We ran revTPSS on In2GaPSb2 (I-4m2) (+1% uniaxial strain along [001]) and found that its volume is 30 Å³/atom.
We ran DFT (r2SCAN) on tetragonal La1 Na1 O6 Pb2 (I-42m, #121) (keeping the NaLaTi2O6 lattice) and found that its mean electron effective mass is 0.28 m_e.
When cubic As1 Na1 (F-43m, #216) is calculated with PET-OMat-S (machine-learned potential), the energy relative to the P212121 structure is 982.7 meV/atom.
We ran MACE-MPA-0 (machine-learned potential) on rhombohedral Al1 Cu2 Ni1 (R-3m, #166) (+2.25% [0001] uniaxial strain) and found that its energy relative to the unstrained cell is 3.708 meV/atom and its uniaxial stress, positive in tension is 4.183 GPa.
We ran SevenNet-0+D3(BJ) (machine-learned potential) on trigonal S4 Sn1 Ti1 (P3m1, #156) and found that its bulk modulus is 38 GPa.
When cubic ordered NaBr0.75Cl0.25 (Pm-3m, #221) (at 2 gigapascals) is calculated with rev-vdW-DF2, the mean electron effective mass is 0.32 m_e.
When trigonal Al1 Ga3 In2 N6 (P3m1, #156) is calculated with DFT (r2SCAN), the bulk modulus is 173 GPa.
When tetragonal Ir1 O2 S2 Sr2 (I4/mmm, #139) is calculated with DFT (r2SCAN) (remark: doubtful: it includes the strain energy of another functional's geometry), the formation energy is -1.8 eV/atom.